Computed values

H interstitial in amorphous Ga-Sn-O (Ga:Sn = 1:1) (charge -1, H coordinated by Ga at 1.57 Å and Sn at 1.98 Å, nearest-neighbour O of H at 2.40 Å) was studied in r2SCAN (remark: a learned potential made the glass; this method's wavenumbers just missed their lab check), where its highest H vibrational frequency in the harmonic approximation equals 1922 cm⁻¹ and its Bader charge of H equals -0.42 e.
one H atom captured in an O vacancy in a-GaSnZnO_x (Ga:Sn:Zn = 1:2:4) (charge -1, H coordinated by Ga at 1.66 Å and Zn at 1.74 Å, nearest-neighbour O of H at 2.61 Å) was studied in r2SCAN (remark: a learned potential made the glass; this method's wavenumbers just missed their lab check), where its highest H vibrational frequency in the harmonic approximation equals 1623 cm⁻¹ and its Bader charge of H equals -0.44 e.